Computed values

[MACE-MPA-0 (machine-learned potential)] strontium iridium gallium oxide Sr2IrGaO6 [C2/m], neutral Sr vacancy (V_Sr), 30-atom cell, chemical potentials of the pure elements: formation enthalpy = 6.60 eV
[HSE06] TaNb2Mn3 [P4/mmm], neutral H interstitial, 24-atom cell, from the pure elements (remark: doubtful: it includes the strain energy of another functional's geometry): formation enthalpy = 0.03 eV
[r²SCAN] Ba2ZrGeO6 [Fm-3m], neutral Ge vacancy, 40-atom cell, from the pure elements: formation enthalpy = 11.79 eV
[HSE06] magnesium cadmium zinc selenide MgCd2Zn2Se5 [R3m], neutral Se self-interstitial (Se_i), 40-atom cell, chemical potentials of the pure elements (remark: doubtful: it includes the strain energy of another functional's geometry): formation enthalpy = 1.64 eV
[MACE-MPA-0 (machine-learned potential)] calcium manganese nitride Ca3MnN3 [Cmcm], neutral N vacancy (V_N) (6-fold site), 56-atom cell, chemical potentials of the pure elements: formation enthalpy = 3.02 eV
[PBEsol] HfTi3VN5 [Cm], neutral Ti vacancy (site 3 of 3), 30-atom cell, from the pure elements: formation enthalpy = 3.36 eV
[MACE-MPA-0+D3(BJ) (machine-learned potential)] actinium oxide Ac2O3 [P-3m1], neutral O vacancy (V_O) (4-fold site), supercell of 30 atoms, under actinium-rich conditions: formation enthalpy = 0.57 eV
[PBEsol] intermetallic Pd5AuIn3 [P63/mcm], neutral Au vacancy (V_Au), 36-atom cell, chemical potentials of the pure elements: formation enthalpy = 0.97 eV
[r²SCAN+D4] In2S3 [Fddd], neutral In vacancy (site 2 of 2), 40-atom cell, S-rich (remark: doubtful: it includes the strain energy of another functional's geometry): formation enthalpy = 3.54 eV
[mBEEF] V2ReMoS8 [Pmm2], neutral H interstitial, 24-atom cell, from the pure elements (remark: doubtful: it includes the strain energy of another functional's geometry): formation enthalpy = 0.12 eV
[GAM] PtS2Se8Sn4 [P3m1], neutral Sn on the S site (Sn_S) (next to 3 Pt), 45-atom cell, chemical potentials of the pure elements (remark: doubtful: it includes the strain energy of another functional's geometry): formation enthalpy = 0.58 eV
[LDA] intermetallic Ta2NbMo3 [P4/mmm], neutral Mo on the Ta site (Mo_Ta), 24-atom cell, chemical potentials of the pure elements (remark: doubtful: it includes the strain energy of another functional's geometry): formation enthalpy = 0.33 eV
[r²SCAN+SOC] magnesium titanium tantalum nitride Mg3TiTa3N8 [R-3m], neutral Ta vacancy (V_Ta), 30-atom cell, chemical potentials of the pure elements: formation enthalpy = 8.74 eV
[HSE06] intermetallic Ca2RhPt3 [R-3m], neutral Pt vacancy (V_Pt), 24-atom cell, chemical potentials of the pure elements (remark: doubtful: it includes the strain energy of another functional's geometry): formation enthalpy = 2.71 eV
[r²SCAN] indium gallium aluminum antimonide InGa3AlSb5 [P1], neutral Sb vacancy (V_Sb) (next to 1 Al and 3 Ga), 30-atom cell, chemical potentials of the pure elements (remark: doubtful: it includes the strain energy of another functional's geometry): formation enthalpy = 3.69 eV
[optB86b-vdW] potassium indium phosphide KInP [C2/m], neutral Li in an interstitial position (Li_i), 36-atom cell, chemical potentials of the pure elements (remark: doubtful: it includes the strain energy of another functional's geometry): formation enthalpy = 0.59 eV